DFT results

## zinc-blende SiGe, migration of the B interstitial, an ordered alloy, path: the lowest for long-range travel, charge +1
DFT-PBEsol results
remark: not checked against measurements
diffusion barrier: 0.47 eV

## tungsten mononitride (Pm-3m, No. 221), migration of the Mn interstitial
DFT-r2SCAN results
remark: not checked against measurements; a lower path may be missing
migration energy for three-dimensional diffusion: 5.77 eV
transition-state solution energy of Mn, highest saddle, vs. elemental bulk Mn: 5.65 eV

## C-type yttrium oxide, migration of the Cl interstitial, path: the lowest for long-range travel, charge -1
DFT-PBEsol results
remark: not checked against measurements
diffusion barrier: 1.88 eV

## CuAl (C2/m), Cu vacancy, cell with β = 125°
RPBE results
remark: the same calculation in r2SCAN missed its lab check on diffusion in compounds; the path runs obliquely to this direction
migration barrier along c: 1.16 eV
Ea of diffusion along [001], formation energy included, stoichiometric material at 300 °C: 1.48 eV

## dimolybdenum nitride (I41/amd, No. 141), Cu diffusing by the vacancy mechanism, substituting for Mo, as a complex with a vacant Mo site
HSE06 on r2SCAN geometries results
remark: not checked against measurements; the host's order may not be its lowest; the perfect host can distort, which makes this less sure; a hybrid on so coarse a k-mesh is unreliable in a metal; activation energies built on it missed their lab check
migration energy for three-dimensional diffusion: 2.83 eV

## hafnium oxide (Pca21, No. 29), migration of the In interstitial, path: the lowest for long-range travel along one line, charge +1
DFT-r2SCAN results
remark: not checked against measurements
diffusion barrier: 1.36 eV

## niobium nitride (P-6m2, No. 187), W diffusing by the vacancy mechanism, substituting for Nb, as a complex with a vacant Nb site
RPBE on r2SCAN geometries results
remark: not checked against measurements; activation energies built on it missed their lab check
activation energy for migration in the [001] direction: 3.11 eV
upper bound on the migration barrier for three-dimensional diffusion: 3.76 eV
highest saddle-point energy for solute jumps, relative to the most stable solute–vacancy pair: 1.90 eV

## C54 titanium disilicide, migration of the He interstitial, path: the lowest for long-range travel
DFT-r2SCAN results
remark: not checked against measurements
diffusion barrier: 0.26 eV

## tantalum disilicide (P6222, No. 180), Ag diffusing by the vacancy mechanism, substituting for Ta, as a complex with a vacant Ta site
DFT-r2SCAN results
remark: not checked against measurements; an upper bound; a lower path may be missing; activation energies built on it missed their lab check
migration energy for three-dimensional diffusion: 5.63 eV
highest saddle-point energy for solute jumps, relative to the most stable solute–vacancy pair: 3.77 eV

## zirconium diboride (P6/mmm, No. 191), migration of the Cu interstitial
optB86b-vdW on r2SCAN geometries results
remark: not checked against measurements
migration energy in the (001) plane: 2.41 eV
migration energy for three-dimensional diffusion: 2.58 eV
relative energy of the true interstitial configuration, referenced to the most stable configuration with the atom on a host site: 2.16 eV
Em for the direct interstitial mechanism, solute never residing on a host site: 0.25 eV

## gold, Au-vacancy-assisted migration of Au-site Al, path: the lowest for long-range travel
DFT-r2SCAN results
diffusion barrier: 0.33 eV

## nickel monoaluminide (Pm-3m, No. 221), Fe diffusing by the vacancy mechanism, substituting for Al, as a complex with a vacant Al site
PBEsol on r2SCAN geometries results
remark: not checked against measurements; activation energies built on it missed their lab check
migration energy for three-dimensional diffusion: 2.41 eV
highest saddle-point energy for solute jumps, relative to the most stable solute–vacancy pair: 2.41 eV

## diffusion of the Si vacancy along the coincidence interface of C54 TiSi2(001) with Si-terminated 3C-SiC(111), supercell of 3:7 surface unit cells, 10.7° in-plane rotation, 1.6% and 1% strain applied to SiC, indexed with a < b < c
DFT-r2SCAN results
remark: this method missed its lab check; an idealized interface; may depend on the cell's width
migration barrier Em, [110] direction: 1.28 eV
migration activation energy in-plane, at right angles to [110]: 1.28 eV
minimum migration barrier over directions, relative to the bulk value: 0.89 eV
migration barrier in the easiest direction minus the bulk's, plus the segregation energy: -1.07 eV

## diffusion of the Si self-interstitial along the coincidence interface of tetragonal WSi2(110) with Si-terminated 3C-SiC(111), 4:9 surface unit cells, twist angle 0.2°, in-plane strain in SiC of -1.7% and -2.5%
RPBE results
remark: the same calculation in r2SCAN missed its lab check; an idealized interface
migration barrier Em, [-111] direction: 0.96 eV
migration activation energy in-plane, at right angles to [-111]: 0.96 eV
minimum migration barrier over directions, relative to the bulk value: 0.55 eV
migration barrier in the easiest direction minus the bulk's, plus the segregation energy: -3.20 eV

## monoclinic ZrO2 (P21/c), Ti migration by the vacancy mechanism, path: the lowest for long-range travel along one line, on Zr's site, paired with a vacancy of Zr, charge -4
DFT-HSE06 results
remark: not checked against measurements
diffusion barrier: 2.35 eV

## AlAu (P21/m, No. 11), gold–aluminum divacancy, unit cell angle β = 92°
RPBE results
remark: the same calculation in r2SCAN missed its lab check on diffusion in compounds; a lower path may exist
migration energy across (100): 0.79 eV
total diffusion activation energy, E_form + E_mig, across (100) in the stoichiometric crystal at 300 °C: 1.95 eV
Em along b: 0.34 eV
E_f + Em for diffusion along [010], stoichiometric crystal at 300 °C: 1.50 eV
migration energy across (001): 0.73 eV
total diffusion activation energy, E_form + E_mig, across (001) in the stoichiometric crystal at 300 °C: 1.89 eV